Computed values

Ni5AgZn6 (Cmmm, no. 65) was studied in r2SCAN, where its 3d-projected local density of states at the Fermi level per eV per nickel atom equals 0.34, its 4d-projected local density of states at the Fermi level per eV per silver atom equals 0.036 and its 3d-projected local density of states at the Fermi level per eV per zinc atom equals 0.008.
CsNiScS3 (P2_1/m, no. 11) was studied in r2SCAN+rVV10, where its 3d-projected local density of states at the Fermi level per eV per nickel atom equals 0.70, its 3d-projected local density of states at the Fermi level per eV per scandium atom equals 0.049 and its 3p-projected local density of states at the Fermi level per eV per sulfur atom equals 0.23.
CuTe2 (P-3m1) was studied in r2SCAN+rVV10, where its 3d-projected local density of states at the Fermi level per eV per copper atom equals 0.19, its 5s-projected local density of states at the Fermi level per eV per tellurium atom equals 0.022 and its 5p-projected local density of states at the Fermi level per eV per tellurium atom equals 0.58.
Within r2SCAN+rVV10, TeSeF (P-1, no. 2) is found to have a 5s-projected local density of states at the Fermi level per eV per tellurium atom of 0.003, a 5p-projected local density of states at the Fermi level per eV per tellurium atom of 0.087, a 4p-projected local density of states at the Fermi level per eV per selenium atom of 0.018 and a 2p-projected local density of states at the Fermi level per eV per fluorine atom of 0.005.
Ag5Au2Te4 (C2/m, no. 12) was studied in r2SCAN+rVV10, where its 4d-projected local density of states at the Fermi level per eV per silver atom equals 0.065, its 5d-projected local density of states at the Fermi level per eV per gold atom equals 0.13, its 5s-projected local density of states at the Fermi level per eV per tellurium atom equals 0.005 and its 5p-projected local density of states at the Fermi level per eV per tellurium atom equals 0.54.
Within r2SCAN, Hf2Zr2O (P4/mmm, no. 123) is found to have a 5d-projected local density of states at the Fermi level per eV per hafnium atom of 0.75, a 4d-projected local density of states at the Fermi level per eV per zirconium atom of 0.60 and a 2p-projected local density of states at the Fermi level per eV per oxygen atom of 0.029.
Y8Bi3SbTe4 (R-3m, no. 166) was studied in r2SCAN+rVV10, where its 4d-projected local density of states at the Fermi level per eV per yttrium atom equals 0.64, its 6s-projected local density of states at the Fermi level per eV per bismuth atom equals 0.004, its 6p-projected local density of states at the Fermi level per eV per bismuth atom equals 0.095, its 5s-projected local density of states at the Fermi level per eV per antimony atom equals 0.005, its 5p-projected local density of states at the Fermi level per eV per antimony atom equals 0.074 and its 5s-projected local density of states at the Fermi level per eV per tellurium atom equals 0.006.
SrCa3GeSi3 (Pmm2) was studied in r2SCAN, where its 4d-projected local density of states at the Fermi level per eV per strontium atom equals 0.47, its 3d-projected local density of states at the Fermi level per eV per calcium atom equals 0.38, its 4s-projected local density of states at the Fermi level per eV per germanium atom equals 0.028, its 4p-projected local density of states at the Fermi level per eV per germanium atom equals 0.17 and its 3p-projected local density of states at the Fermi level per eV per silicon atom equals 0.19.